Calculated properties

formula, space group, case, method, result
strontium gallium tantalate (Sr2GaTaO6), "C2/m, no. 12", -, TPSSh, computed Eg (direct) 5.121 eV
Ta4N3, "I4/mmm, no. 139", +2.4% [001] uniaxial strain, HSE, lowest Γ-point phonon frequency excluding acoustic modes (imaginary reported as negative) 35.87 cm-1
Mg2CoSn, "P63/mmc, no. 194", +1% [11-20] uniaxial strain, BLYP, computed band gap 0.00 eV
CuZr2N, "R3m, no. 160", -, r²SCAN, ab-plane ρ × λ 22.74 10⁻¹⁶ Ω m²; ρλ product along [001] 33.81 10⁻¹⁶ Ω m²